{"formula": "amorphous Al2O3 surface at a coverage of 7.2 OH per nm²", "case": "surface O atom (bonded to 3 Al; 3.8 Å below the adsorbate-free surface's top heavy atom) beside reacted ZnEt2 (split into C2H5Zn (on O) and C2H5 (on Al)), adsorbed at an areal density of 0.45/nm²", "xc": "HSE06 ΔSCF on r2SCAN+rVV10 geometries", "remark": "its lab check passed, but had no case like this; one small patch, and a learned potential made the glass; the surface is metastable, as it has a lower form; other products may be lower", "O 1s XPS binding energy referred to the vacuum level of the surface before adsorption and calibrated to a single measured peak [eV]": 535.72, "O 1s core-level shift with respect to the substrate line [eV]": -0.27}
{"formula": "Ir(111), with a quarter layer of O in fcc hollows (2×2)", "case": "O atom (in C5MoO5; bonded to C and Mo; one of 2 alike) of reacted Mo(CO)6 (split into C5MoO5 (on Ir and O) and CO (on Ir)), coverage 0.98 per nm²", "xc": "RPBE ΔSCF on r2SCAN+rVV10 geometries", "remark": "its lab check passed, but had no case like this; other products may be lower", "binding energy E_b of the oxygen 1s level with respect to the Fermi energy after calibration to one experimental line [eV]": 530.94}
{"formula": "(101) surface of α-cristobalite SiO2 with a single-silanol density of 4.9 nm⁻²", "case": "surface O atom (bonded to Si, and to W of the adsorbate; 0.3 Å below the adsorbate-free surface's top heavy atom) beside the adsorbed product of the step O-WCl4* + H2O → O-WCl3(OH)* + HCl (earlier: WCl5 binds at O-H and loses Cl as HCl), adsorbed at an areal density of 0.61/nm²", "xc": "r2SCAN ΔSCF on r2SCAN+rVV10 geometries", "remark": "its lab check passed, but had no case like this; the product may have lower forms", "O 1s XPS binding energy referred to the vacuum level of the surface before adsorption and calibrated to a single measured peak [eV]": 537.65, "O 1s core-level shift with respect to the substrate line [eV]": -0.32, "initial-state part of BE(O 1s) − BE(substrate O 1s) [eV]": 0.74, "final-state (screening) contribution to the O 1s binding energy shift from the substrate line [eV]": -1.06}
{"formula": "bare monoclinic HfO2(-111)", "case": "surface O atom (bonded to Hf, and to Hf of the adsorbate; 0.4 Å above the adsorbate-free surface's top heavy atom) beside the adsorbed product of the step HfCl3* → HfCl2* + Cl* (earlier: HfCl4 dissociates at its bond to Cl), coverage 0.76 per nm²", "xc": "PBEsol ΔSCF on r2SCAN+rVV10 geometries", "remark": "its lab check passed, but had no case like this; the product may have lower forms", "O 1s XPS binding energy referred to the vacuum level of the surface before adsorption and calibrated to a single measured peak [eV]": 535.12, "O 1s core-level shift with respect to the substrate line [eV]": -0.53}
{"formula": "hydroxylated monoclinic ZrO2 (-111) facet with 4.5 μ-OH groups per nm²", "case": "surface O atom (bonded to Zr, and to Hf of the adsorbate; accepting an H bond from O; 0.3 Å above the adsorbate-free surface's top heavy atom) beside the adsorbed product of the step O-Hf(C5H5)(NMe2)2* + H2O → O-Hf(C5H5)(NMe2)(OH)* + HNMe2 (earlier: HfCp(NMe2)3 binds at O-H and loses NMe2 as HNMe2), adsorbed at an areal density of 0.75/nm²", "xc": "r2SCAN ΔSCF on r2SCAN+rVV10 geometries", "remark": "its lab check passed, but had no case like this; the product may have lower forms", "O 1s XPS binding energy referred to the vacuum level of the surface before adsorption and calibrated to a single measured peak [eV]": 534.21, "O 1s core-level shift with respect to the substrate line [eV]": -0.45, "initial-state part of BE(O 1s) − BE(substrate O 1s) [eV]": -0.47, "final-state (screening) contribution to the O 1s binding energy shift from the substrate line [eV]": 0.02}
{"formula": "Ru(0001), with a quarter layer of O in hcp hollows (2×2)", "case": "surface O atom (bonded to 3 Ru, and to Ga of the adsorbate; level with the adsorbate-free surface's top heavy atom) beside intact adsorbed GaMe3, coverage 0.99 per nm²", "xc": "PBEsol ΔSCF on r2SCAN+rVV10 geometries", "remark": "its lab check passed, but had no case like this; at best metastable, as a reacted form is lower", "binding energy E_b of the oxygen 1s level with respect to the Fermi energy after calibration to one experimental line [eV]": 530.71}
{"formula": "bare a-InGaZnO4 surface", "case": "surface O atom (bonded to Ga and Zn; accepting an H bond from N; 0.2 Å below the adsorbate-free surface's top heavy atom) beside intact adsorbed SiMe3(NHSiMe3), adsorbed at an areal density of 0.86/nm²", "xc": "PBEsol ΔSCF on r2SCAN+rVV10 geometries", "remark": "its lab check passed, but had no case like this; one small patch, and a learned potential made the glass; a bond of the surface opens", "O 1s XPS binding energy referred to the vacuum level of the surface before adsorption and calibrated to a single measured peak [eV]": 535.61, "O 1s core-level shift with respect to the substrate line [eV]": -0.47}
{"formula": "Si(100)-(2×1), with one H on each dimer atom", "case": "O atom (bonded to 2 Si of the surface) of reacted MoO2Cl2 (split into Cl2HMoO (with H from the slab, on Si) and O (on Si)), coverage 0.85 per nm²", "xc": "PBEsol ΔSCF on r2SCAN+rVV10 geometries", "remark": "its lab check passed, but had no case like this; other products may be lower", "O 1s XPS binding energy referred to the vacuum level of the surface before adsorption and calibrated to a single measured peak [eV]": 535.80}